Sn3In in I-42d, no. 122; r²SCAN; density: 7.140 g/cm³; mean distance to the nearest neighbour: 3.029 Å; lattice constant a: 8.309 Å; lattice constant c: 6.346 Å; mean distance from the In site to its 6 nearest neighbours: 3.105 Å
Sc2ZnGeN4 in I-42m, no. 121; GGA-PBEsol; density: 4.612 g/cm³; mean distance to the nearest neighbour: 1.955 Å; lattice constant a: 4.712 Å; lattice constant c: 9.207 Å; mean distance from the Sc site to its 4 nearest neighbours: 2.069 Å
Mn3Mg2S2Te3 in R3m, no. 160; r²SCAN; density: 3.872 g/cm³; mean distance to the nearest neighbour: 2.563 Å; lattice constant a: 4.302 Å; lattice constant c: 53.01 Å; mean distance from the Mn site to its 4 nearest neighbours: 2.626 Å
AgZrHf in I4mm, no. 107; r²SCAN; density: 10.04 g/cm³; mean distance to the nearest neighbour: 2.994 Å; lattice constant a: 3.231 Å; lattice constant c: 11.96 Å; shortest distance from Ag to another atom: 2.961 Å
In3PAs2 in P4/mmm, no. 123; r²SCAN; density: 6.392 g/cm³; mean distance to the nearest neighbour: 2.852 Å; lattice constant a: 3.725 Å; lattice constant c: 9.836 Å; mean distance from the As site to its 13 nearest neighbours: 3.284 Å
Al3Nb2 in Cmcm, no. 63; r²SCAN; density: 5.410 g/cm³; mean distance to the nearest neighbour: 2.653 Å; lattice constant a: 2.867 Å; lattice constant b: 25.81 Å; lattice constant c: 4.426 Å; mean distance from the Al site to its first shell of neighbours: 2.572 Å
rock-salt cadmium telluride, ε_biax = -0.75% in the (110) plane; r²SCAN; density: 7.133 g/cm³; mean distance to the nearest neighbour: 3.020 Å; shortest distance from Cd to its first shell of neighbours: 3.020 Å; longest distance from Cd to its first shell of neighbours: 3.042 Å; strain normal to the (110) plane: 0.718 % [expt.: unstrained CdTe (F-43m): density 5.86 g/cm³ (300 K)]
MgY2SiSe6 in R-3; r²SCAN; density: 4.739 g/cm³; mean distance to the nearest neighbour: 2.592 Å; lattice constant a: 6.969 Å; lattice constant c: 17.60 Å; mean distance from the Y site to its 6 nearest neighbours: 2.869 Å
NaCuBi2O2S2 in P-4m2; r2SCAN+D3(BJ); density: 7.421 g/cm³; mean distance to the nearest neighbour: 2.418 Å; lattice constant a: 3.938 Å; lattice constant c: 8.667 Å; mean distance from the Na site to its 4 nearest neighbours: 2.510 Å
GaNb in Pnma, no. 62; r²SCAN; density: 8.162 g/cm³; mean distance to the nearest neighbour: 2.561 Å; lattice constant a: 6.739 Å; lattice constant b: 3.741 Å; lattice constant c: 5.249 Å; mean distance from the Ga site to its 2 nearest neighbours: 2.472 Å
C16H12N8Te2 in P-1, no. 2; r2SCAN+D3(BJ); density: 2.232 g/cm³; mean distance to the nearest neighbour: 1.207 Å; lattice constant a: 5.812 Å; lattice constant c: 9.938 Å; mean distance from the Te site to its 2 nearest neighbours: 2.087 Å
ZnFeCr3AlSe8 in R3m; r²SCAN (remark: not the ground state); density: 5.300 g/cm³; mean distance to the nearest neighbour: 2.474 Å; lattice constant a: 7.462 Å; lattice constant c: 18.24 Å; mean distance from the Fe site to its 4 nearest neighbours: 2.439 Å
Ga4Mn in Im-3m, no. 229, ε_biax = +2% in the (110) plane; GGA-PBEsol (remark: not the ground state); density: 6.438 g/cm³; mean distance to the nearest neighbour: 2.405 Å; shortest distance from Mn to its first shell of neighbours: 2.385 Å; longest distance from Mn to its first shell of neighbours: 2.434 Å; strain normal to the (110) plane: -1.133 %
Ga2CdZnBa in Imm2, no. 44; r²SCAN; density: 6.412 g/cm³; mean distance to the nearest neighbour: 2.835 Å; lattice constant a: 4.528 Å; lattice constant b: 4.607 Å; lattice constant c: 11.29 Å; mean distance from the Cd site to its 4 nearest neighbours: 2.739 Å
SnTaTeS2Se in Cm, no. 8; r2SCAN+rVV10; density: 6.012 g/cm³; mean distance to the nearest neighbour: 2.554 Å; lattice constant a: 12.71 Å; lattice constant b: 7.366 Å; lattice constant c: 9.113 Å; β of the conventional cell: 132.4 °
Cu3Fe in I4/mmm, no. 139; r²SCAN; density: 8.723 g/cm³; mean distance to the nearest neighbour: 2.544 Å; lattice constant a: 3.626 Å; lattice constant c: 7.137 Å; mean distance from the Cu site to its 12 nearest neighbours: 2.551 Å
ZrCrIr6 in P4/mmm; r²SCAN; density: 18.24 g/cm³; mean distance to the nearest neighbour: 2.688 Å; lattice constant a: 5.523 Å; lattice constant c: 3.869 Å; mean distance from the Zr site to its 12 nearest neighbours: 2.794 Å
Sn2CdSe3 in I4/mmm, no. 139; r²SCAN; density: 6.224 g/cm³; mean distance to the nearest neighbour: 2.817 Å; lattice constant a: 4.215 Å; lattice constant c: 17.63 Å; mean distance from the Se site to its 6 nearest neighbours: 2.966 Å
Sn2ZrPbO7 in P21/m, no. 11; HSE06; density: 6.816 g/cm³; mean distance to the nearest neighbour: 2.038 Å; lattice constant a: 6.983 Å; lattice constant b: 3.986 Å; lattice constant c: 11.47 Å; β of the conventional cell: 98.67 °
AlNiIrCo in Pmmm, no. 47; GGA-PBEsol; density: 11.67 g/cm³; mean distance to the nearest neighbour: 2.559 Å; lattice constant a: 3.583 Å; lattice constant b: 3.654 Å; lattice constant c: 3.661 Å; mean distance from the Co site to its 14 nearest neighbours: 2.714 Å
H3Se2 in P1; rev-vdW-DF2; density: 3.175 g/cm³; mean distance to the nearest neighbour: 1.502 Å; lattice constant a: 4.208 Å; lattice constant b: 5.521 Å; lattice constant c: 7.554 Å; mean distance from the Se site to its first shell of neighbours: 1.504 Å
MgMo2O4 in Imma; GGA-PBEsol; density: 6.037 g/cm³; mean distance to the nearest neighbour: 1.942 Å; lattice constant a: 6.008 Å; lattice constant b: 6.010 Å; lattice constant c: 8.538 Å; mean distance from the Mg site to its 4 nearest neighbours: 1.877 Å
GeTi3O8 in P2/m, no. 10; GGA-PBEsol; density: 4.699 g/cm³; mean distance to the nearest neighbour: 1.921 Å; lattice constant a: 4.561 Å; lattice constant b: 2.922 Å; lattice constant c: 9.129 Å; β of the conventional cell: 90.22 °
MgCoTi2 in F-43m, no. 216; GGA-PBEsol; density: 5.016 g/cm³; mean distance to the nearest neighbour: 2.680 Å; lattice constant a: 6.188 Å; mean distance from the Ti site to its 8 nearest neighbours: 2.680 Å
KCdBiBr6 in P312; HSE06; density: 4.124 g/cm³; mean distance to the nearest neighbour: 2.870 Å; lattice constant a: 7.323 Å; lattice constant c: 7.281 Å; mean distance from the K site to its 6 nearest neighbours: 3.369 Å
Sn2MoZrS8 in C2/m, no. 12; r²SCAN; density: 4.051 g/cm³; mean distance to the nearest neighbour: 2.490 Å; lattice constant a: 12.62 Å; lattice constant b: 7.413 Å; lattice constant c: 7.130 Å; β of the conventional cell: 123.1 °
HgAg2GeS2Se2 in Fmm2, no. 42; HSE06; density: 5.904 g/cm³; mean distance to the nearest neighbour: 2.398 Å; lattice constant a: 8.062 Å; lattice constant b: 8.268 Å; lattice constant c: 12.00 Å; mean distance from the Hg site to its 4 nearest neighbours: 2.651 Å
Al2Ag5 in I4/mmm, no. 139, at a pressure of 5 GPa; r²SCAN; density: 8.883 g/cm³; mean distance to the nearest neighbour: 2.699 Å; shortest distance from Al to its first shell of neighbours: 2.675 Å; longest distance from Al to its first shell of neighbours: 2.686 Å; change in volume: -4.125 %
TbAuCu4 in F-43m; GGA-PBEsol; density: 11.77 g/cm³; mean distance to the nearest neighbour: 2.610 Å; lattice constant a: 7.009 Å; mean distance from the Tb site to its 16 nearest neighbours: 2.939 Å [expt.: a = 7.134 Å (AuBe5 type, 298 K, annealed at 500 C, value read from a graph, X-ray powder diffraction)]
Ir3Co13 in P4/mmm, no. 123; r²SCAN; density: 11.72 g/cm³; mean distance to the nearest neighbour: 2.462 Å; lattice constant a: 5.757 Å; lattice constant c: 5.738 Å; mean distance from the Co site to its first shell of neighbours: 2.609 Å
MoW3Rh8 in Pm; r²SCAN; density: 14.29 g/cm³; mean distance to the nearest neighbour: 2.693 Å
BiSr2SbO6 in R-3, no. 148; HSE06; density: 6.760 g/cm³; mean distance to the nearest neighbour: 2.130 Å; lattice constant a: 5.995 Å; lattice constant c: 14.25 Å; mean distance from the Sr site to its 6 nearest neighbours: 2.649 Å